First-principles data

We ran r²SCAN+D3(BJ) on the V(Te) (q = 0) defect (site 3 of 5) in Pt4TiSe5Te5 [P3m1] (45-atom supercell) and found that its DOS near EF (about ±0.4 eV) is 0.354 states/eV per atom, its spin polarization P close to the Fermi level is 9.78 % and its largest atomic spin magnetic moment is 0.136 μB.
When Sr4BaO5 [C2/m] is calculated with HSE06, the formation energy from the elements is -2.70 eV per atom.
We ran PBEsol on a neutral N vacancy (site 1 of 4) in Hf7ZrN8 [P-1] (32-atom cell) and found that its DOS near EF (about ±0.4 eV) is 0.309 states/eV per atom.
When a (010)-oriented AgW7 surface [Cmmm] (11.1 Å thick film) is calculated with PBEsol, the surface energy is 3.14 J/m2.
We ran PET-MAD-S 1.6 (machine-learned potential) on Mg3SnSe4 [I-42m] and found that its lowest optical phonon frequency at Γ (imaginary shown as negative) is 54.16 1/cm.
When the (10-10) surface of Ti6N2O [P-31m] (8.9 Å film) is calculated with r2SCAN, the avg. NN distance rNN is 2.017 Å, the slab thickness d between the centres of the outermost atoms is 7.378 Å and the minimum atomic pair distance r_min is 1.914 Å.
We ran r2SCAN on CoRu5Nb3Ta [Cm] and found that its density is 11.31 g cm⁻³, its avg. NN distance rNN is 2.607 Å, its a is 14.23 Å, its lattice constant b is 4.199 Å, its c-axis lattice parameter is 5.364 Å and its interaxial angle β in the conventional cell is 110.2 deg.
When Ca substituting for Mg in Mg2Sc6O [Fm-3m] (1 in 8) is calculated with PBEsol, the a is 9.060 Å, the avg. dopant–NN distance (12 neighbors) is 3.257 Å and the relative change in volume per atom is 1.867 %.